LDA gives TaPt2Ag (space group P4/mmm) (on the lattice of HfPt2Ag) an electronic DOS in a window of about ±0.2 eV centered on the Fermi energy of 0.667 states/eV per atom and a ⟨v_F⟩ of 3.968 10⁵ m/s.

rVV10+U predicts that ErPtSb (space group F4̄3m) has an electronic DOS in a window of about ±0.2 eV centered on the Fermi energy of 0.021 states/eV per atom, a spin polarisation near the Fermi level of -24.73 % and a maximum local spin moment of 3.021 μ_B.

HSE06 predicts that Ta₂MoIr (space group Fm3̄m) (keeping the Ta₂NbIr lattice) has an electronic DOS in a window of about ±0.2 eV centered on the Fermi energy of 0.537 states/eV per atom and a ⟨v_F⟩ of 4.781 10⁵ m/s.

r2SCAN gives Ta₅Fe (space group P4/mmm) an electronic DOS in a window of about ±0.2 eV centered on the Fermi energy of 0.848 states/eV per atom, a spin polarisation near the Fermi level of 4.73 % and a maximum local spin moment of 1.719 μ_B.

HSE06 gives Sc₂AgSn (space group Fm3̄m) (keeping the Y₂AgSn lattice) an electronic DOS in a window of about ±0.2 eV centered on the Fermi energy of 0.779 states/eV per atom and a ⟨v_F⟩ of 3.284 10⁵ m/s.

rev-vdW-DF2 gives TaC2 (space group P6/mmm) an electronic DOS in a window of about ±0.2 eV centered on the Fermi energy of 0.456 states/eV per atom and a ⟨v_F⟩ of 7.620 10⁵ m/s.

r2SCAN+SOC gives Ru₂Pt (space group P6₃/mmc) an electronic DOS in a window of about ±0.2 eV centered on the Fermi energy of 1.105 states/eV per atom.

HSE06 gives purple plague (AuAl₂) (space group Fm3̄m) (-1% isotropic strain within the (111) plane) an electronic DOS in a window of about ±0.2 eV centered on the Fermi energy of 0.264 states/eV per atom, a ⟨v_F⟩ of 12.24 10⁵ m/s, a strain energy of 1.546 meV per atom and an average in-plane stress (tensile positive) of -1.412 GPa.